DFT results

Task: estimate the HSE06+D3(BJ) result for W-on-Hf substitution near the interface between an amorphous HfO₂ overlayer and a WS₂ monolayer (within a-HfO₂, 2.2 Å beyond interface 1, first shell of 7 O) (remark: one site in one model; one charge is only metastable; the defect moves or rebonds away from this site; this method missed its lab check; includes rebonding).
Answer: frozen-geometry -2 → -1 transition level above the valence-band top of monolayer WS₂ 2.17 eV, relaxation energy after the vertical transition from charge -2 to -1 0.69 eV and 1D configuration coordinate offset ΔQ, charge states -1/-2 4.8 amu^½ Å